r²SCAN+rVV10 predicts that bis(cyclopentadienyl)ruthenium adsorbed on a full inhibitor layer of trimethoxy(propyl)silane (bound by Si(nPr)(OMe)3 → SiC6H15O3* + ½ H2; 1.9 per nm²), less one molecule per cell, on Ru(0001) (clean surface) (1.57 nm² supercell) (remark: it binds more strongly between the inhibitors) has a shortest distance from the molecule's H to the surface's Ru of 2.97 Å, a vertical position of the precursor's Ru atom relative to the topmost non-hydrogen atom of the unperturbed layer, positive above of -0.6 Å and a net molecular charge in the adsorbed state (Bader partitioning) of -0.09 e.